First-principles data

compound, symmetry, system, theory, remark, result
Cu2LaSbO2SSe, "Imm2, no. 44", -, DFT (PBEsol), -, hole mass (harmonic mean over directions) 1.003 m_e; energy of mixing from Cu2Sb2O2SSe and Cu2La2O2SSe in the P4mm structure -33.00 meV/atom
Ga2SeS, -, isolated sheet, GLLB-SC, doubtful, hole mass (harmonic mean over directions) 3.096 m_e